reaction MoF5(g) + 5/2 HCHO(g) → Mo(s) + 5/2 CO(g) + 5 HF(g); rev-vdW-DF2 (remark: this method missed its lab check, putting depositions too far uphill); reaction energy without zero-point or thermal corrections 1.66 eV; reaction free energy ΔG(T = 200 °C, p_i = 1 bar for each gas) -0.89 eV; reaction free energy ΔG(T = 300 °C, p_i = 1 bar for each gas) -1.40 eV; reaction free energy ΔG(T = 400 °C, p_i = 1 bar for each gas) -1.91 eV